Computed values

According to DD-PBE0 on HSE06 geometries, O on C's site next to a vacancy of Si in 4H-SiC (space group P63mc) (4H polytype, charge -1, spin 1/2, on the hexagonal site of C and the quasi-cubic site of Si, about C1 symmetry, nucleus: C with 3 Si at 1.78 to 1.80 Å, 3.33 Å from the atom with the most spin) has a carbon-13 contact hyperfine coupling of 18.4 MHz, a dipolar part of the ¹³C hyperfine interaction, (A∥ − A_iso)/2 of 4.72 MHz and an atomic spin population (Voronoi partitioning) of 0.051 electrons.